Computed values

interstitial Si near the interface of SiO2 on Si(001) (model 3), at a depth of 0.2 Å in amorphous SiO2 from interface 1, first shell of 2 O + 2 Si for defect charge +2 and 1 O + 2 Si for 0 by TASK (remark: one site in one model; one charge is only metastable; the defect moves or rebonds away from this site; its depth differs with its charge; the same calculation in HSE06 missed its lab check) → thermodynamic transition level ε(+2/+1) relative to the Si valence band maximum -1.17 eV, thermodynamic transition level ε(+1/0) relative to the Si valence band maximum -0.01 eV
gas-phase EI fragmentation pathway SnCl3(O2CH) + e⁻ → SnCl2(O2CH) + Cl⁺ + 2e⁻ by CCSD(T)//ωB97X-D3(BJ) (remark: not checked against measurements) → thermochemical threshold at 0 K 16.45 eV
the reaction Al(CH3CH(CH2)CH3)(Cp)* → Al(CH3CH(CH2)CH3)* + (Cp)* on Al/Ir-terminated IrAl(110) by harmonic transition-state theory on rev-vdW-DF2 (remark: this method missed its lab check on barriers; an adsorbate's ring lies on the surface, and has nearly left its metal; the saddle is mainly another motion than the bond's breaking) → log10(kf/s⁻¹) at 200 °C 5.5, log10(kf/s⁻¹) at 300 °C 7.0, log10(kf/s⁻¹) at 400 °C 8.0
α-quartz SiO2(0001) slab with 9.7 F per nm², in which 2.8 O per nm² had each been exchanged for 2 F, reaction O(surface) + F2(g) → 2 F(surface) + 1/2 O2(g), periodic surface cell, 1.44 nm² in area by r²SCAN+rVV10 (remark: not checked against measurements) → ΔEr averaged over coverage from 0 to this value -3.97 eV
second transition state in the aqueous cleavage of the Si-Ge bond of Si(GeH3)2(OH)-GeH3 (a cluster model of SiGe) by F⁻ with NH4⁺, 3 further explicit waters, etchant at 1 mol/L, its parts already together, associative path; at this point: Si-Ge breaks by ωB97M-V/SMD//B3LYP-D4 → Si-Ge WBO (bond to leaving group) 0.32, IAO charge on the central Si atom 1.08 e, IAO charge on the leaving Ge -0.24 e
the aqueous cleavage of the Si-O bond of Si(CH2OH)(OH)2-OSiH3 (a cluster model of a low-k film or a silane's monolayer) by HF, 3 further explicit waters, etchant at 1 mol/L, associative path by PBE0-D3(BJ)/SMD//B3LYP-D4 (remark: this method missed its lab check) → Gibbs free energy of activation ΔG‡ at 25 °C for the greatest climb from the reactants or any previously reached minimum 49.6 kJ mol⁻¹, log10 of the pseudo-first-order Eyring rate constant per bond in s⁻¹ at 25 °C and 1 mol/L etchant 4.1
bimolecular gas-phase insertion step GeH2 + ScCl3 → Sc(GeH2Cl)Cl2 by ωB97X-D3(BJ) (remark: the bond is only partly broken in the product) → Hirshfeld (stockholder) charge of scandium in the product 0.48 e, Hirshfeld (stockholder) charge of germanium in the product 0.19 e
a-Ga-Zn-O (cation ratio Ga:Zn = 5:1), O atom (bonded to 3 Ga; 2.47 Å from the defect) at an O vacancy with one H 2.1 Å away (charge -1; as H on metal; the missing O was bonded to 3 Ga; the metals nearest to the vacant site are Ga at 1.5 Å, Ga at 1.7 Å, Ga at 2.5 Å, Ga at 3.5 Å and Zn at 3.5 Å) by LAK on r²SCAN geometries (remark: such values missed their lab check; a learned potential made the glass; metals trap two of the electrons; the sign means little, as η is near 1) → ¹⁷O C_Q -3.32 MHz
acetic acid adsorbed on hydroxylated α-Al2O3(0001), with 5.1 terminal OH and 5.1 bridging OH per nm², coverage 0.73 × 10¹⁴ cm⁻², molecular state by r²SCAN+rVV10 (remark: a bond of the surface opens) → Q_Bader(adsorbate), net -0.05 e, ΔE_vac on adsorption -0.92 eV
the reaction Si2H6* → 2 SiH3* on Si-terminated C54-TiSi2(111) precovered with 10.3 CH3 per nm², 1.36 nm² cell by harmonic transition-state theory on r²SCAN+rVV10//rev-vdW-DF2 (remark: the same calculation in rev-vdW-DF2 missed its lab check on clean surfaces' barriers; the layer has a lower arrangement that the search missed; the barrier may be too high, as the path starts above the reactants' lowest state; the surface itself rearranges; the program warned about an electronic state; counts from the reactant's rearranged layer; the top may be too high, as its layer is in a higher form than the reactant's; may include a further rebuilding of the surface; the barrier may be too low, as DFT didn't follow the whole path) → log10 of the unblocked reaction probability per gas-surface encounter at 300 °C (no blocking by the layer) -27.5
pristine anatase TiO2(101), F atom (bonded to Ti of the surface) of reacted ClF3 (split into ClF2 (on O) and F (on Ti)), 0.86 nm⁻² coverage by HSE06 ΔSCF on r²SCAN+rVV10 geometries (remark: its lab check passed, but had no case like this; other products may be lower) → binding energy Eb of the fluorine 1s level with respect to the vacuum level of the surface without adsorbates (calibrated to one measured line) 689.39 eV
MgO(111) hydroxylated to 13.1 bridging OH per nm², band of the symmetric Hf-N stretch of N bonded to two C and Hf (one mode per cell) at the reacting site after the step O-H* + Hf(NMe2)4 → O-Hf(NMe2)3* + HNMe2, computational cell 0.9 nm² in area by PBEsol (remark: not checked against measurements; the product may have lower forms; less sure, as it couples to atoms that were held) → IIR per cell (E ⊥ surface) 6.1 km/mol
Mn diffusion along the Σ7 (21-30)[0001] symmetric tilt grain boundary in hcp Ru by r²SCAN (remark: this method missed its lab check) → segregation energy relative to the most stable site in bulk Ru (negative = favourable) -0.72 eV
Lu-doped antipolar orthorhombic Pbca ZrO2 with 6.25% Lu on the cation sites and 1.56% charge-compensating O vacancies on the O sites, epitaxial constraint: polar phase (001), biaxial strain +2%, orientation of lowest energy for this phase, 1 SQS, Zr30Lu2O63 by r²SCAN+rVV10 → cell volume per cation 34.55 Å^3, average in-plane stress (positive = tensile, negative = compressive) 6.5 GPa
aluminium nitride, yttrium–gallium defect pair (Y_Al–Ga_Al), charge 0, atom: Y with 5 N at 2.16 to 2.92 Å, part of the defect by PBEsol ΔSCF on r²SCAN geometries (remark: such values missed their lab check, which had only other elements) → Y 3d binding energy minus that of yttrium substituting for aluminum in charge state 0 -0.04 eV
sublimation Ti2(dmap)2(OiPr)6(s) → Ti2(dmap)2(OiPr)6(g), ordered model of a disordered molecular solid, space group P-1, 2 formula units in the primitive cell, assumed isostructural with the zirconium analog by PBE0-D4//rev-vdW-DF2 (remark: the same calculation in rev-vdW-DF2 missed its lab check on differences between like compounds; the molecule's bonding changes as it leaves the crystal) → static sublimation energy without vibrational contributions 106.5 kJ mol⁻¹, latent heat of sublimation at 298 K, estimated by subtracting 2RT from the static energy 101.5 kJ mol⁻¹, D4 dispersion contribution to the static sublimation energy 169.2 kJ mol⁻¹
surface reaction CH3CH2I_ads → CH3CHI_ads + H_ads on Mo(110) with 8.9 × 10¹⁴ cm⁻² of preadsorbed Cl, slab area 1.12 × 10⁻¹⁴ cm² per cell by r²SCAN+rVV10//rev-vdW-DF2 (remark: the same calculation in rev-vdW-DF2 missed its lab check on clean surfaces' barriers; the layer rearranges into a higher form than its reference, and a lower one may exist) → activation energy from the adsorbed reactant 1.83 eV, reverse activation energy relative to the separately adsorbed products 0.55 eV, energy of the activated complex relative to the reactant in the gas phase 1.45 eV
the gas-phase insertion TaH3Cp2 + GeH2 → TaH2(GeH3)Cp2 by ωB97X-D3(BJ) → Hirshfeld (stockholder) charge of tantalum in the product 0.25 e, Hirshfeld (stockholder) charge of germanium in the product 0.07 e
hydroxyl-covered (111) facet of bixbyite-structured Y2O3 carrying 3.1 bridged OH groups per square nanometer, after taking up 4.1 HCl per square nanometer, reaction HCl(g) → HCl(surface, split or whole), periodic surface cell, 1.94 nm² in area by r²SCAN+rVV10 (remark: not checked against measurements; a rebuilt layer, which a real surface needn't reach) → ΔEr averaged over coverage from 0 to this value -2.19 eV, mean ΔE_rxn from 3.1 nm⁻² up to this coverage -1.34 eV
a-InGaZnO (In:Ga:Zn = 2:3:1), O atom (neighbours Ga at 1.83 Å (which has 5 O), Zn at 2.09 Å (5 O), In at 2.10 Å (6 O)), quenched sample no. 5, free of defects, convolved with a 1 eV broadening function, energies calibrated on the observed peak of ZnO by r²SCAN with half a core hole (remark: not checked against measurements; a learned potential made the glass) → peak absorption cross section at the oxygen K edge (1st peak out of 3) 1.12 Mb, O K-edge XANES peak height (absolute cross section, 2nd of 3 peaks) 0.71 Mb, σ_abs at the 3rd of 3 O K-edge peaks 0.71 Mb
conversion of adsorbed W(C2H5)Cl5 and adsorbed hydrogen into adsorbed WCl5 and adsorbed C2H6 on W(110) by harmonic transition-state theory on r²SCAN+rVV10//rev-vdW-DF2 (remark: the same calculation in rev-vdW-DF2 missed its lab check on barriers; only an estimate, as no saddle converged) → common logarithm of the rate constant of the forward reaction in s⁻¹ per site, at 200 °C and unit coverages 10.0, common logarithm of the rate constant of the forward reaction in s⁻¹ per site, at 300 °C and unit coverages 10.3, common logarithm of the rate constant of the forward reaction in s⁻¹ per site, at 400 °C and unit coverages 10.5, log10 of the site-normalized backward rate constant in s⁻¹ at unit coverages, 300 °C -13.8
amorphous In-Ga-Zn oxide (In:Ga:Zn = 1:1:2), hydroxyl's O at interstitial H (charge +1) by r²SCAN with a full core hole (remark: such values missed their lab check; a learned potential made the glass; some sites include a lasting rearrangement of the glass) → onset energy E_onset of the O K absorption edge at 0.25 Mb (average of 34 site values, 1 eV broadening, calibrated against the measured ZnO peak) 533.48 eV, lowest O K-edge XAS onset energy among 34 sites (at a cross section of 0.25 Mb, broadened by 1 eV, aligned to the experimental ZnO peak) 532.66 eV, 34-site maximum of the O K-shell photoabsorption threshold Eth (0.25 Mb crossing, 1 eV smearing, calibrated to the experimental ZnO peak position) 534.38 eV, O K-edge onset std. dev. (1σ, 34 sites) 0.43 eV, average O K-edge NEXAFS onset energy (4 sites each bonded to 1 Ga and 1 Zn, 0.25 Mb cross-section criterion, 1 eV broadening, aligned using the experimental ZnO peak) 533.82 eV, average O K-edge NEXAFS onset energy (7 sites each bonded to 2 In and 1 Zn, 0.25 Mb cross-section criterion, 1 eV broadening, aligned using the experimental ZnO peak) 533.24 eV
Al(N(CH3)2)F2* → AlF2* + N(CH3)2* on the Al-terminated Ni2Al3(10-11) surface by rev-vdW-DF2 (remark: the barrier may be far too high, as the path may not begin at the reactant's lowest pose) → Al-N bond length in the transition state (breaking bond) 2.89 Å, imaginary frequency of the transition state (magnitude, rigid slab) 121 1/cm, net atomic Bader charges summed over the adsorbate in the transition state -1.49 e, ZPVE correction to the forward barrier height -0.05 eV
bare monoclinic HfO2(-111), C atom (bonded to H, 2 C and Pt; one of 4 alike) of intact adsorbed Pt(MeCp)Me3, coverage 0.76 per nm² by HSE06 ΔSCF on r²SCAN+rVV10 geometries (remark: not checked against measurements) → core-level C 1s binding-energy shift (relative to C bonded to H, 2 C and Pt in gaseous Pt(MeCp)Me3, a mean over 4 such atoms) -0.01 eV